DFT results

interstitial oxygen in amorphous InGaZnO4 quenched at 270 K/ps, at a site where it rests at charge 0 as a peroxide ion, with O bonded to Zn at 2.00 Å, In at 2.09 Å, and O bonded to In at 2.12 Å, Zn at 2.27 Å, Zn at 2.32 Å by r2SCAN (remark: a learned potential made the glass; not checked against measurements, and a related check on crystals missed; a single hole may be bound too weakly; one site in one model; includes a lasting rearrangement of the glass; the holes would rather be in the valence band) -> effective correlation energy U_eff 0.90 eV
interstitial oxygen close to the interface of Al2O3 with the (0001) face of 4H-SiC, 0.4 Å into the amorphous Al2O3 from interface 2, the C face, (000-1), of 4H-SiC against Al2O3, bonded to 1 C + 2 Si at charge +2, bonded to 1 Al + 1 C at charge -2 by HISS (remark: one site in one model; its depth differs with its charge; the same calculation in HSE06 missed its lab check) -> effective correlation energy U (negative for negative-U behavior), charge state +1 -1.54 eV
substitutional N on the O site near the interface of SiO2 on the polar faces of GaN, 2.3 Å into amorphous SiO2 from interface 1 (Ga face, (0001), of GaN), site bonded to 2 Si by TASK (remark: one site in one model; the same calculation in HSE06 missed its lab check) -> effective correlation energy U (negative for negative-U behavior), charge state 0 1.34 eV
O-site N dopant in amorphous InGaZnO (In/Ga/Zn = 2/3/1), site average by DD-PBE0 (remark: a learned potential made the glass; not checked against measurements, and a related check on crystals missed; a single hole may be bound too weakly) -> effective correlation energy U_eff -0.30 eV
interstitial gallium near the interface between amorphous HfO2 and the underlying amorphous In3GaZn2O8, 3.5 Å into the amorphous HfO2 from interface 1, bonded to 5 O at charge +3, bonded to 1 Hf + 3 O at charge +1 by HSE06 (remark: one site in one model; not converged with the cell's size; this method missed its lab check) -> effective correlation energy U (negative for negative-U behavior), charge state +2 -1.12 eV
Mo at the Al site near the interface of a-Al2O3 on ML MoS2, within a-Al2O3, 2.0 Å beyond interface 1, first shell of 4 O by r2SCAN+rVV10 (remark: one site in one model; includes a wider rearrangement of the stack; the defect moves or rebonds away from this site; not converged with the cell's size; an unsure charge correction; the same calculation in HSE06 missed its lab check) -> effective correlation energy U (negative for negative-U behavior), charge state +2 1.31 eV
a Si vacancy near the interface of SiO2 on 4H-SiC(1-100), 2.1 Å into the 4H-SiC from interface 2, at a site bonded to 4 C by TASK (remark: one site in one model; the same calculation in HSE06 missed its lab check) -> effective correlation energy U (negative for negative-U behavior), charge state -2 0.58 eV
Sb on Si's site near the interface of SiO2 on Si0.75Ge0.25(001) strained to Si, 1.7 Å into the amorphous SiO2 from interface 1, at a site bonded to 4 O by HSE06 (remark: one site in one model; includes a wider rearrangement of the stack; this method missed its lab check) -> effective correlation energy U (negative for negative-U behavior), charge state 0 0.62 eV
Mo vacancy near the interface of a-SiO2 on single-layer MoS2, in monolayer MoS2, 3.1 Å from interface 1, coordinated by 6 S by r2SCAN+rVV10 (remark: one site in one model; includes a wider rearrangement of the stack; the carrier is trapped on other atoms nearby; a broken-symmetry spin state; the same calculation in HSE06 missed its lab check) -> effective correlation energy U (negative for negative-U behavior), charge state 0 0.83 eV, effective correlation energy U (negative for negative-U behavior), charge state -1 0.56 eV
P vacancy near the interface of Al2O3 on InP(001) with In surface termination, 4.9 Å into the InP from interface 2, the lower cation-terminated (001) face of InP against Al2O3, at a site bonded to 4 In by HISS (remark: one site in one model; the same calculation in HSE06 missed its lab check) -> effective correlation energy U (negative for negative-U behavior), charge state +2 -0.28 eV, effective correlation energy U (negative for negative-U behavior), charge state +1 1.02 eV, effective correlation energy U (negative for negative-U behavior), charge state 0 -0.13 eV
N on O's site in amorphous In-Ga-Zn oxide (In:Ga:Zn = 4:1:1), at an O site originally bonded to In at 2.04 Å, In at 2.09 Å, In at 2.12 Å by r2SCAN (remark: a learned potential made the glass; not checked against measurements, and a related check on crystals missed; a single hole may be bound too weakly; one site in one model) -> effective correlation energy U_eff 0.16 eV
interstitial H near SiO2-covered polar faces of Al0.25Ga0.75N, amorphous SiO2 on Al0.25Ga0.75N(0001) (metal polarity), interface 1, 1.5 Å into the SiO2, with 1 N bond(s) at charge +1 and 1 Al bond(s) at charge -1 by HSE06 (remark: one site in one model; the H stays a proton, with its electrons on the stack's own atoms; its depth differs with its charge; this method missed its lab check) -> effective correlation energy U (negative for negative-U behavior), charge state 0 -1.93 eV
S at the O site near the interface of a-HfO2 on ML MoS2, within a-HfO2, 1.4 Å beyond interface 2, first shell of 3 Hf by HSE06+D3(BJ) (remark: one site in one model; includes a wider rearrangement of the stack; this method missed its lab check) -> effective correlation energy U (negative for negative-U behavior), charge state +1 -1.90 eV
interstitial Ag near the interface of amorphous Al2O3 on amorphous InGaZn4O7, 0.1 Å into the amorphous InGaZn4O7 from interface 1, bonded to 4 O at charge +3, bonded to 4 O + 1 Zn at charge +1 by TASK (remark: one site in one model; includes a wider rearrangement of the stack; the defect moves or rebonds away from this site; not converged with the cell's size; its depth differs with its charge) -> effective correlation energy U (negative for negative-U behavior), charge state +2 0.08 eV
interstitial H near the interface of SiO2 on Si(111), 0.8 Å into the Si from interface 1, bonded to 2 Si at charge +1, bonded to 1 Si at charge -1 by r2SCAN (remark: one site in one model; its depth differs with its charge; the same calculation in HSE06 missed its lab check) -> effective correlation energy U (negative for negative-U behavior), charge state 0 -0.13 eV
interstitial O near the interface of amorphous HfO2 on amorphous InGaZn4O7, 4.0 Å into the amorphous InGaZn4O7 from interface 2, bonded to 1 O at charge +2, bonded to 4 Zn at charge -2 by HSE06 (remark: one site in one model; this method missed its lab check) -> effective correlation energy U (negative for negative-U behavior), charge state -1 -0.67 eV
Al2SiO5/GaN(0001) interface with a nearby oxygen vacancy, GaN(000-1) N-face/amorphous Al2SiO5, interface 2, 3.3 Å into the Al2SiO5, site with 1 Al + 1 Si nearest neighbours by r2SCAN (remark: one site in one model; a nearby site is lower; a lower state of another sort isn't counted; includes a wider rearrangement of the stack; a lower structure may be missing; the same calculation in HSE06 missed its lab check) -> effective correlation energy U (negative for negative-U behavior), charge state +1 -1.45 eV
interstitial H near the interface of Al2O3 on cation-terminated In0.5Ga0.5As(001), 0.1 Å into the amorphous Al2O3 from interface 1, the upper cation-terminated (001) face of In0.5Ga0.5As against Al2O3, bonded to 1 O at charge +1, bonded to 1 O at charge -1 by HSE06 (remark: one site in one model; the H stays a proton, with its electrons on the stack's own atoms; this method missed its lab check) -> effective correlation energy U (negative for negative-U behavior), charge state 0 -0.37 eV
interstitial F near the Si(001)/Si4O5N2 interface, z = 0.6 Å into a-Si4O5N2 (z = 0 at interface 2), nearest bonded atoms 1 Si at q = +1 and 1 Si at q = -1 by HSE06 (remark: one site in one model; includes a wider rearrangement of the stack; its rebonding leaves an atom further out short of a bond; the defect moves or rebonds away from this site; this method missed its lab check) -> effective correlation energy U (negative for negative-U behavior), charge state 0 0.45 eV
Si vacancy near the interface in a Hf0.5Zr0.5O2/SiO2/Si(001) stack, 4-fold Si-coordinated site in Si, 1.7 Å away from interface 1, where the upper Si(001) face meets SiO2 by TASK (remark: one site in one model; a nearby site is lower; a lower state of another sort isn't counted; includes a wider rearrangement of the stack; not converged with the cell's size; the same calculation in HSE06 missed its lab check) -> effective correlation energy U (negative for negative-U behavior), charge state -1 -0.82 eV
interstitial O near the interface of amorphous HfO2 on amorphous InGaZnO4, 5.5 Å into the amorphous HfO2 from interface 2, bonded to 2 Hf + 1 O at charge +2, bonded to 3 Hf at charge -2 by r2SCAN (remark: one site in one model; the defect moves or rebonds away from this site; not converged with the cell's size; its depth differs with its charge; the same calculation in HSE06 missed its lab check) -> effective correlation energy U (negative for negative-U behavior), charge state -1 -0.35 eV
Al vacancy near the interface of Al0.5Ga0.5N strained in-plane to the GaN(0001) lattice, Al0.5Ga0.5N side, 1.6 Å from interface 1, adjacent GaN (0001) with Ga polarity, 4 N bonded site by HISS (remark: one site in one model; the defect moves or rebonds away from this site; the same calculation in HSE06 missed its lab check) -> effective correlation energy U (negative for negative-U behavior), charge state +3 0.95 eV
a Ge vacancy near the interface of HfO2 on Ge(001), 1.8 Å into the Ge from interface 1, the upper (001) face of Ge against HfO2, at a site bonded to 4 Ge by TASK (remark: one site in one model; the defect moves or rebonds away from this site; includes a wider rearrangement of the stack; the same calculation in HSE06 missed its lab check) -> effective correlation energy U (negative for negative-U behavior), charge state +3 0.27 eV
interstitial H near the interface of SiO2 on Si0.5Ge0.5(001) strained to Si, 0.4 Å into the amorphous SiO2 from interface 2, bonded to 1 Si at charge +1, bonded to 1 Si at charge -1 by HSE06 (remark: one site in one model; includes a wider rearrangement of the stack; its rebonding leaves an atom further out short of a bond; its depth differs with its charge; this method missed its lab check) -> effective correlation energy U (negative for negative-U behavior), charge state 0 0.12 eV